DFT results

bare tetragonal SrTiO3(001), TiO2-ended, ordered monolayer of the thiol C6H6S (R-SH → RS* + H*, R = phenyl, H* on a surface anion), grafting density 2.2 molecules/nm², 2 per simulation cell; rev-vdW-DF2 (remark: this kind of calculation missed its lab check); SAM thickness (uncoated surface's top atom to molecules' top atom, H atoms excluded) 3.4 Å
clean aluminum (111) surface, ordered monolayer of the phosphonic acid C6H7O3P (R-PO(OH)2 → RPO3* + H2, R = phenyl), grafting density 3.63 molecules/nm², 1 per simulation cell; rev-vdW-DF2 (remark: this kind of calculation missed its lab check); SAM thickness (uncoated surface's top atom to molecules' top atom, H atoms excluded) 7.0 Å
4H-SiC(0001) slab whose top Si atoms each carry one OH, ordered monolayer of the aminosilane C8H21NSi (O-H* + R-SiMe2(NMe2) → O-SiMe2R* + HNMe2, R = butyl), grafting density 3.05 molecules/nm², 1 per simulation cell; rev-vdW-DF2 (remark: this kind of calculation missed its lab check; on the hexagonally stacked one of this polytype's two terraces; the reference surface relaxed to a lower form); SAM thickness (uncoated surface's top atom to molecules' top atom, H atoms excluded) 6.3 Å
clean tantalum (110) surface, ordered monolayer of the alkyne C10H18 (R-C≡CH → RCC* + ½ H2, R = octyl), grafting density 5.21 molecules/nm², 2 per simulation cell; rev-vdW-DF2 (remark: this kind of calculation missed its lab check); SAM thickness (uncoated surface's top atom to molecules' top atom, H atoms excluded) 11.8 Å
clean rhodium (111) surface, ordered monolayer of the phosphonic acid C18H39O3P (R-PO(OH)2 → RPO3* + H2, R = octadecyl), grafting density 3.22 molecules/nm², 1 per simulation cell; rev-vdW-DF2 (remark: this kind of calculation missed its lab check); SAM thickness (uncoated surface's top atom to molecules' top atom, H atoms excluded) 16.1 Å
uncovered (10-10) surface of hexagonal wurtzite-type ZnO, ordered monolayer of the thiol C11H22S (R-SH → RS* + H*, R = undec-10-enyl, H* on a surface anion), grafting density 3.98 molecules/nm², 2 per simulation cell; rev-vdW-DF2 (remark: this kind of calculation missed its lab check); SAM thickness (uncoated surface's top atom to molecules' top atom, H atoms excluded) 11.8 Å
pristine AlN(10-10), ordered monolayer of the phosphonic acid C12H24F3O3P (R-PO(OH)2 → RPO3H* + H*, R = 12,12,12-trifluorododecyl, H* on a surface anion), grafting density 3.24 molecules/nm², 1 per simulation cell; rev-vdW-DF2 (remark: this kind of calculation missed its lab check; protons moved, so the layer isn't quite the equation's product); SAM thickness (uncoated surface's top atom to molecules' top atom, H atoms excluded) 13.3 Å